First-principles data

Q: What does HSE06 give for A15 Zr<sub>3</sub>Au (Pm-3n)?
A: The calculated band gap E<sub>g</sub> is 0.00 eV.
Experimentally, it has a band gap of 0 eV (a metal, no gap).

Q: What does r2SCAN give for tetragonal C1 Mn3 Si1 (I4/mcm)?
A: The calculated band gap E<sub>g</sub> is 0.00 eV.

Q: What does HSE06 give for the (100) orthorhombic Ag1 Ga1 Sc1 surface (Immm) (slab thickness = 8.9 Å)?
A: The calculated band gap E<sub>g</sub> is 0.00 eV.

Q: What does r2SCAN give for the (0001) hexagonal Ba3 C3 Ir1 N3 surface (P6<sub>3</sub>/m) (slab thickness = 11.4 Å)?
A: The calculated band gap E<sub>g</sub> is 0.29 eV.